Computed values

the reaction CH2CO* → CH2C* + O* on Ir(211) was studied in rev-vdW-DF2 (remark: this method missed its lab check), where its energy barrier for the surface reaction from the adsorbed initial state equals 0.53 eV and its E_TS − E(gas-phase reactant) equals -1.68 eV.
Pd replacing Si in sinoite (Si2ON2) was studied in G0W0@r²SCAN + r²SCAN relaxation energies (remark: less sure for a partly filled d or f shell; the host's gap may be too narrow; a doubtful quasiparticle; not converged with the cell's size; not checked against measurements), where its donor level (+/0) above E_v equals 1.49 eV.
The reaction [C5H7O2]* + Mo(C6H6)2 → [C5H7O2]Mo(C6H6)* + C6H6 at a full inhibitor layer of acetylacetone (enol) (bound by Hacac + OH* → C5H7O2* + H2O; 3.6 per nm²) on amorphous Al2O3 with 7.2 OH per nm² (1.11 nm² cell, gas at 10 Pa) was studied in transition-state theory on HSE06-D3(BJ)//r²SCAN+rVV10 (remark: not checked against measurements; a structure isn't fully relaxed; from a constrained structure, not a true saddle; one patch of a glass that a learned potential made; the slab has a lower form; the top may be a constrained point on the way into the layer; the true top may be higher; with estimated vibrations), where its common logarithm of the net per-site reaction rate in s⁻¹ at 150 °C, competition from other reactions ignored equals -17.3, its common logarithm of the net per-site reaction rate in s⁻¹ at 250 °C, competition from other reactions ignored equals -13.8 and its common logarithm of the net per-site reaction rate in s⁻¹ at 350 °C, competition from other reactions ignored equals -11.5.
SiH* dissociation to H* and Si* on NiSi(111) with mixed Ni/Si termination was studied in RPBE//rev-vdW-DF2 (remark: not checked against measurements), where its surface reaction energy ΔE, each adsorbate in its own cell equals -0.26 eV.
the process WO2F(g) + e⁻ → WO2(g) + F⁺(g) + 2e⁻ was studied in B2GP-PLYP-D3(BJ)//ωB97X-D3(BJ) (remark: not checked against measurements), where its thermodynamic energy threshold E_thr at 0 K equals 23.60 eV.
a near-interface Si dangling bond backed by three C, SiO2 on the polar faces of 4H-SiC, model 3 (0.7 Å into the 4H-SiC from interface 1, the Si face, (0001), of 4H-SiC against SiO2) was studied in HSE06 hybrid DFT (remark: one site in one model; this method failed its lab check), where its E_vert(0 → -1) − E_V in 4H-SiC equals 3.43 eV, its relaxation energy after the vertical transition from charge 0 to -1 equals 0.60 eV, its E_vert(-1 → 0) − E_V in 4H-SiC equals 2.00 eV, its relaxation energy after the vertical transition from charge -1 to 0 equals 0.84 eV and its 1D configuration coordinate offset ΔQ, charge states 0/-1 equals 1.8 amu^½ Å.
single Co atom on free-standing monolayer 1H-WS2 with a single W vacancy (where it lands) was studied in r²SCAN+rVV10, where its atoms-in-molecules (AIM) charge on Co equals 0.84 e, its Hirshfeld spin moment of Co equals 2.14 μB, its M_tot equals 3 μB, its shortest Co–S interatomic distance equals 2.39 angstrom and its shortest Co–W interatomic distance equals 3.10 angstrom.
Within rev-vdW-DF2//r²SCAN+rVV10, the etch step *Ga + *OH + HBr(g) → *Ga-Br + H2O(g) (HBr turning OH into H2O) on (OH + H)/GaN(10-10) (1 OH per top Ga site, 1 H per top N site) (0.99 nm² cell) (remark: not checked against measurements; a higher saddle may lie on the way; the saddle covers only a later part of the step) is found to have a forward barrier from the starting geometry of the path of 0.30 eV, a relative TS energy (separated reactants = 0) of -0.66 eV and a ΔE_overall (maximum of later-state minus earlier-state energy, incl. desorption) of 0.64 eV.